First-principles data

According to HSE06, a F–Nb defect pair (F_O–Nb_Hf) in baddeleyite-type HfO2 (charge +1, spin 1/2, on the O site with 3 Hf at a mean 2.08 Å, about C1 symmetry, nucleus: O with 1 Nb at 2.08 Å and 3 Hf at 2.17 to 2.28 Å, 2.08 Å from the atom with the most spin) has a principal ¹⁷O hyperfine value (smallest in size) of -5.97 MHz, a principal ¹⁷O hyperfine value (middle in size) of 5.99 MHz, a principal ¹⁷O hyperfine value (largest in size) of 6.80 MHz and a core-polarization part of the isotropic ¹⁷O hyperfine coupling of 1.65 MHz.
At the HSE06 level, a Ge–Ge defect pair (Ge_Al–Ge_Al) in α-Al2O3 in R-3c (charge -1, spin 1/2, about C1 symmetry, nucleus: O with 2 Al at 1.80 to 1.92 Å and 2 Ge at 1.90 to 2.15 Å, 1.9 Å from the atom with the most spin) (remark: this charge is never the stable one) shows a principal ¹⁷O hyperfine value (smallest in size) of -20.6 MHz, a principal ¹⁷O hyperfine value (middle in size) of -20.6 MHz, a principal ¹⁷O hyperfine value (largest in size) of -52.0 MHz and a core-polarization part of the isotropic ¹⁷O hyperfine coupling of 8.06 MHz.